We ran PBEsol on Bi3TiHfCu (Pmm2, No. 25) (+6.75% shear, axes [001] and [100]) and found that its mean nearest-neighbor separation is 2.858 Å, its min. Ti–1NN distance is 2.806 Å and its maximum first-shell bond length around titanium is 3.008 Å. We ran PBE on CuCoVY (Amm2, No. 38) (at the lattice parameters of YVCoAu) and found that its mean nearest-neighbor separation is 2.468 Å and its mean distance d_avg of the 11 nearest atoms from the Cu site is 2.858 Å. We ran PBEsol on CoAg (P-6m2, No. 187) (at the lattice parameters of RhCo) and found that its mean nearest-neighbor separation is 2.560 Å and its mean distance d_avg of the 12 nearest atoms from the Ag site is 2.590 Å. We ran PBEsol on TaGeSi (P3_212, No. 153) ((11-20) biaxial strain, ε∥ = +2%, ε⊥ = 0) and found that its mean nearest-neighbor separation is 2.653 Å, its min. Ta–1NN distance is 2.668 Å and its maximum first-shell bond length around tantalum is 2.913 Å. When rock-salt CrN (uniaxial strain ∥ [111]: -3%, transverse dimensions constant) is calculated with PBE (remark: not the ground state), the mean nearest-neighbor separation is 2.055 Å, the min. N–1NN distance is 2.055 Å and the maximum first-shell bond length around nitrogen is 2.055 Å. When Mg3Cu5 (C222) (+2% uniaxial strain along [001], other dimensions held) is calculated with PBEsol, the mean nearest-neighbor separation is 2.632 Å, the min. Mg–1NN distance is 2.623 Å and the maximum first-shell bond length around magnesium is 2.827 Å. We ran PBE on a free-standing 2D crystal of Sb2S3 (both in-plane lattice constants changed by +0.8%) and found that its mean nearest-neighbor separation is 2.517 Å, its height difference Δz between the highest and lowest atoms is 6.589 Å, its min. Sb–1NN distance is 2.489 Å and its maximum first-shell bond length around antimony is 2.796 Å. We ran PBE on Pd4GeSi (P-6m2, No. 187) (at the lattice parameters of Ni4GeSi) and found that its mean nearest-neighbor separation is 2.363 Å and its first-shell ⟨d⟩ at the Pd site is 2.564 Å.